{"compound": "Mo ad-cluster of 5 atoms on Ag(111)", "system": "most stable configuration found, no reaction with the surface", "method": "DFT (PBEsol)", "remark": "the same calculation in r2SCAN+rVV10 missed its lab check; rests on an intact structure that is metastable against reacting with the surface", "binding energy per atom against isolated adatoms (positive if bound) [eV]": 2.46, "energy to detach one atom as an isolated adatom [eV]": 2.83, "energy per atom relative to the bulk metal [eV]": 2.42, "binding energy per atom against free atoms (positive if bound) [eV]": 4.70, "energy to split into adsorbed clusters of 3 and 2 atoms [eV]": 1.99}
{"compound": "a bilayer of WSSe (Se-W-S from the bottom) on MoSSe (Se-Mo-S from the bottom) in AbA BaB stacking", "system": "sites lettered from the bottom, anions in capitals, strained to a common lattice", "method": "optB86b-vdW", "remark": "not checked against measurements", "valence band maximum relative to the vacuum above [eV]": -5.925, "conduction band minimum relative to the vacuum above [eV]": -5.148}
{"compound": "layer of F* adatoms on Si-terminated TiSi(210) (axis convention b < c < a)", "system": "0.97 nm² surface supercell", "method": "optB88-vdW//rev-vdW-DF2", "remark": "not checked against measurements; the surface itself rearranges; at best metastable in rev-vdW-DF2; may be far too high, as forms that rebuild the surface were set aside", "mean formation energy per adsorbate (18.5 per nm², against F2(g)) [eV]": -3.62}
{"compound": "gaseous PHBr2⁻", "system": "doublet, anion of: dibromophosphine", "method": "ωB97X-D3(BJ)", "harmonic wavenumber (mode 1 of 6 in ascending order) [cm-1]": 30, "harmonic wavenumber (mode 2 of 6 in ascending order) [cm-1]": 162, "harmonic wavenumber (mode 3 of 6 in ascending order) [cm-1]": 184, "harmonic wavenumber (mode 4 of 6 in ascending order) [cm-1]": 185, "harmonic wavenumber (mode 5 of 6 in ascending order) [cm-1]": 929, "harmonic wavenumber (mode 6 of 6 in ascending order) [cm-1]": 2494}
{"compound": "SiOCH, modeled as methylated amorphous SiO2 with 2.8 Si-CH3 and 1.4 OH per nm²", "system": "reaction OH* + Hacac → acac* + H2O (Hacac = acetylacetone (enol)), 1.45 nm² surface unit cell", "method": "HSE06-D3(BJ)//r²SCAN+rVV10", "remark": "r2SCAN+rVV10 missed its lab check on barriers; a higher saddle may lie on the way; a lower path may exist; one patch of a glass that a learned potential made; the slab may have a lower form", "activation barrier (from the adsorbed state) [eV]": 1.41, "transition-state energy (relative to the separated reactants) [eV]": 0.51}
{"compound": "gas-phase dissociative electron attachment e⁻ + PhNO2 → C6H4NO2⁻ (SMILES O=[N+]([O-])c1[c]cccc1) + H", "system": "parent molecule: nitrobenzene", "method": "CCSD(T)//ωB97X-D3(BJ)", "remark": "not checked against measurements", "thermochemical threshold energy at 0 K [eV]": 2.83}
{"compound": "surface reaction Ti(N(CH3)2)2Cl2(ads) + AlH2(ads) → Ti(N(CH3)2)2Cl(ads) + AlH2Cl(ads) on aluminum-terminated Al3Ti(110)", "method": "r²SCAN+rVV10//rev-vdW-DF2", "remark": "this method puts whole depositions too far uphill", "reaction energy (each species adsorbed separately) [eV]": -0.21}
{"compound": "gaseous BCl(NMe2)", "system": "name: chloro(dimethylamido)boron", "method": "CCSD(T)//ωB97X-D3(BJ)", "remark": "not checked against measurements", "vertical ionization energy [eV]": 7.85, "adiabatic ionization energy [eV]": 6.43, "vertical electron affinity [eV]": 0.17, "adiabatic electron affinity [eV]": 0.61, "anion vertical detachment energy [eV]": 1.15}